{"formula": "a-P0.9Hf0.1O2.45 gate dielectric on 4H-SiC", "xc": "r2SCAN", "remark": "a learned potential made the glass", "volumetric mass density of the gate dielectric [g/cm^3]": 2.386, "high-frequency dielectric constant of the insulator": 2.108}
{"formula": "a-SiO1.71N0.19 gate dielectric on ML MoS2", "xc": "r2SCAN", "remark": "a learned potential made the glass; this method failed its lab check", "volumetric mass density of the gate dielectric [g/cm^3]": 2.292, "high-frequency dielectric constant of the insulator": 2.270}
{"formula": "a-La0.9Hf0.1O1.55 gate dielectric on SiGe", "xc": "r2SCAN", "remark": "a learned potential made the glass; this method failed its lab check", "volumetric mass density of the gate dielectric [g/cm^3]": 6.406, "high-frequency dielectric constant of the insulator": 4.188}
{"formula": "a-Hf0.6Al0.4O1.31N0.33 gate dielectric on 4H-SiC", "xc": "r2SCAN", "remark": "a learned potential made the glass", "volumetric mass density of the gate dielectric [g/cm^3]": 7.179, "high-frequency dielectric constant of the insulator": 4.066}
{"formula": "amorphous B0.6Si0.4O1.03N0.44 on 4H-SiC", "xc": "r2SCAN", "remark": "a learned potential made the glass", "volumetric mass density of the gate dielectric [g/cm^3]": 1.950, "high-frequency dielectric constant of the insulator": 2.348}
{"formula": "a-Lu0.8Al0.2O1.5 gate dielectric on GaN", "xc": "r2SCAN", "remark": "a learned potential made the glass", "volumetric mass density of the gate dielectric [g/cm^3]": 8.265, "high-frequency dielectric constant of the insulator": 3.493}
{"formula": "a-Ti0.6P0.4O2.2 gate dielectric on GaN", "xc": "r2SCAN", "remark": "a learned potential made the glass", "volumetric mass density of the gate dielectric [g/cm^3]": 2.464, "high-frequency dielectric constant of the insulator": 3.133}
{"formula": "a-Be0.6La0.4O1.2 gate dielectric on 4H-SiC", "xc": "r2SCAN", "remark": "a learned potential made the glass", "volumetric mass density of the gate dielectric [g/cm^3]": 4.898, "high-frequency dielectric constant of the insulator": 3.591}